Q: What does r2SCAN give for N substituting for O (site 3 of 6) in Ca7CuPt2O12 [C2] (1 in 24)?
A: The a-axis length is 9.127 Å, the length of lattice vector b is 9.293 Å, the lattice parameter c is 6.524 Å, the ⟨dNN⟩ at the dopant site is 1.945 Å and the volume change per atom is 0.176 %.

Task: estimate the HSE06 result for HgSn3SbAs [P21/m].
Answer: density of states within about 0.4 eV of the Fermi energy 0.404 states/eV per atom

Task: estimate the PBEsol result for a Ni(Pt) center in L12 MnPt3 (1 in every 24 substituted).
Answer: a-axis length 3.860 Å, average bond length at the dopant site (12 nearest neighbors) 2.694 Å and volume change per atom -0.923 %

Task: estimate the MACE-MPA-0 (machine-learned potential) result for a V(Sr) (q = 0) center in trigonal Sr3Ga3Ge2TaO14 [P321] (relative to the pure elements, supercell of 46 atoms) (remark: doubtful).
Answer: E_form 8.51 eV

Q: What does r2SCAN give for orthorhombic In2Al2PAs3 [Amm2]?
A: The a-axis length is 4.117 Å, the length of lattice vector b is 8.258 Å and the lattice parameter c is 11.69 Å.

Task: estimate the CAM-B3LYP result for a V(In) (q = 0) center (site 4 of 7) in monoclinic In7As3Sb4 [Cm] (42-atom simulation cell) (remark: doubtful).
Answer: total magnetization of the cell 0.500 μ_B and maximum local spin moment 0.113 μ_B

Task: estimate the HSE12s result for Sc substituting for Ti (site 4 of 5) in Nb3Ti5C8 [R3m] (20% Sc).
Answer: density of states within about 0.4 eV of the Fermi energy 0.190 states/eV per atom

Task: estimate the optB88-vdW result for triclinic Sn5CdTe3Se3 [P1] (remark: doubtful: it includes the strain energy of another functional's geometry).
Answer: formation energy per atom -0.38 eV atom⁻¹

Q: What does TPSS give for a neutral Mg vacancy (next to 12 Mg) in Mg7Al [I4/mmm] (40-atom cell, Al-rich) (remark: doubtful: it includes the strain energy of another functional's geometry)?
A: The E_form is 0.88 eV.

Q: What does HSE06 give for tetragonal KHI2 [I4/mcm]?
A: The calculated electronic band gap is 4.69 eV.

Q: What does r2SCAN give for orthorhombic MgTa2S4 [Pnnm]?
A: The isotropic shear modulus μ (Hill approximation) is 64.48 GPa, the modulus of elasticity (Hill average) is 159.2 GPa, the Poisson's ratio νH in the Hill approximation is 0.235, the longitudinal sound speed in the polycrystalline material is 5.219 km s⁻¹, the vt (polycrystal) is 3.073 km s⁻¹ and the elastic Debye temperature θD is 387.8 K.

Task: estimate the PBEsol result for an O(N) center in cubic Ca3ZnN [Pm-3m] (1 in every 8 substituted) (remark: doubtful).
Answer: energy of substitution -3.63 eV

Task: estimate the r2SCAN result for the (110) surface of Ca3Pd2Au [P4/mmm] (7.4 Å film).
Answer: density of states within about 0.2 eV of the Fermi energy 0.296 states/eV per atom

Q: What does PBEsol give for orthorhombic ordered Si0.5Sn0.5(100) surface [Pmna] (d_slab = 8.3 Å, hydrogen termination)?
A: The γ (relative to bulk and molecular H2) is 0.202 J m-2.

Q: What does PBEsol give for tetragonal CaSn2S3 [I4/mmm]?
A: The C44 is 18.74 GPa, the Poisson's ratio νH in the Hill approximation is 0.267, the longitudinal sound speed in the polycrystalline material is 4.861 km s⁻¹, the vt (polycrystal) is 2.742 km s⁻¹ and the elastic Debye temperature θD is 317.5 K.

Task: estimate the rVV10 result for orthorhombic CdHgAsBr [Pmma].
Answer: atomic volume 31.9 Å^3/atom

Q: What does LDA give for hexagonal Mg3PtAl3Ge2 [P-62m] (remark: doubtful: it includes the strain energy of another functional's geometry)?
A: The formation energy per atom is -0.50 eV atom⁻¹.

Task: estimate the HSE06 result for Heusler MnRu2Sn(110) surface (slab thickness = 6.5 Å) (remark: not the ground state).
Answer: net magnetization 0.88 μB per atom

Q: What does r2SCAN+SOC give for Sn substituting for Bi in Sc4BiS2 [P21/m] (1 in 4) (remark: doubtful: it includes the strain energy of another functional's geometry)?
A: The energy of substitution is -0.06 eV.

Task: estimate the PBEsol result for a thin film exposing the (0001) face of NbRu3 (roughly 9 Å in thickness, outermost Ru sites occupied by Co) (remark: doubtful).
Answer: density of states within about 0.2 eV of the Fermi energy 1.226 states/eV per atom

Q: What does OFR2 give for a Na(Al) center in tetragonal Pt3Al [P4/mbm] (1 in every 8 substituted) (remark: doubtful: it includes the strain energy of another functional's geometry)?
A: The energy of substitution is 2.80 eV.

Task: estimate the MS-PBEl result for a Ga(In) center (site 1 of 2) in hexagonal Au13In3 [P-6m2] (1 in every 6 substituted) (remark: doubtful).
Answer: density of states within about 0.4 eV of the Fermi energy 0.296 states/eV per atom

Q: What does HSE06 give for Zn substituting for Al (next to 6 Al, 2 Mo, 2 Rh and 2 W) in WMoRhAl5 [P4/mmm] (1 in 20)?
A: The density of states within about 0.4 eV of the Fermi energy is 0.521 states/eV per atom.

Q: What does MVS give for a thin film exposing the (001) face of Fe3Pt2 (film thickness ~9 Å, {100}-oriented with respect to the parent cubic axes, Co in place of the outermost Fe)?
A: The density of states within about 0.2 eV of the Fermi energy is 1.091 states/eV per atom, the spin polarization near the Fermi level is -74.28 % and the maximum local spin moment is 3.225 μ_B.